{"compound": "Ca2MnS3", "space_group": "P-3m1", "system": "on the lattice of Ca2MgS3", "method": "DD-PBE0", "magnetic moment [μB per atom]": 0.8}
{"compound": "BaMnAs2", "space_group": "I4/mmm", "system": "at 1.5 GPa", "method": "r²SCANh", "magnetic moment [μB per atom]": 0.0}
{"compound": "infinite-layer LaNiO2", "system": "+1.6% uniaxial strain along [001]", "method": "HSE06", "magnetic moment [μB per atom]": 0.2}
{"compound": "Mg2FeO4", "space_group": "Cmmm", "system": "spins 120° spiral", "method": "HSE06", "magnetic moment [μB per atom]": 0.0}